Simulation summary

compound	symmetry	system	theory	result
Hf2Ni2Ir2ZnAl	P-4m2	-	DFT-r2SCAN	L* value 69; a* -3; b* value -1; CIELAB chroma C* 3
Al5 Fe4 Zn1	Pmmm, orthorhombic	-	DFT-r2SCAN	C44 104 GPa; C55 89.9 GPa; C66 87.3 GPa
Fe3 O12 Re1 Sr4	Im3̄m, cubic	-	r2SCAN+U shifted to the HSE06 gap	α_direct at λ = 589 nm 6.0 per μm; theoretical maximum power conversion efficiency of a 0.5 μm thick solar cell from direct absorption 27.7 %
Ag2 Mg2 Zn15	R3̄m, rhombohedral	-	DFT-r2SCAN	partial DOS of Ag 4d states at EF per eV and Ag atom 0.034; partial DOS of Zn 3d states at EF per eV and Zn atom 0.007
As1 Ge2 S3 Y6	C2/m, monoclinic	-	DFT-r2SCAN	optical dielectric constant (real part, 633 nm) 5.3; absorptive part ε2 of the complex permittivity for 633 nm light 9.0
Co1 Ir3 Ni2	C2/m, monoclinic	Ir-193 Mossbauer data	DFT-r2SCAN	mean IS (vs. metallic Ir) 0.70 mm/s
C₁₃H₁₂ClCuN₉S	Cmc2₁, orthorhombic	-	r2SCAN+rVV10	formation energy from the elements -0.1 eV per atom
B2 Hf2 Ir1	P4/mbm, tetragonal	-	DFT-r2SCAN	mean Bader charge on hafnium atoms 1.73 e; mean Bader charge on iridium atoms -1.30 e; mean Bader charge on boron atoms -1.08 e